Calculations on N on O's site in amorphous InGaZnO4 (at an O site originally bonded to Ga at 1.89 Å, Zn at 2.07 Å, In at 2.13 Å, Zn at 2.15 Å) with HISS (remark: a learned potential made the glass; not checked against measurements, and a related check on crystals missed; one site in one model) yield a reaction energy ΔE for V_O (charge 0) + ½N2 → filled site (charge -1) with EF at the conduction band minimum (negative if favourable) of 0.32 eV and a reaction energy ΔE for V_O (charge +2) + ½N2 → filled site (charge -1) with EF at the conduction band minimum (negative if favourable) of -0.08 eV.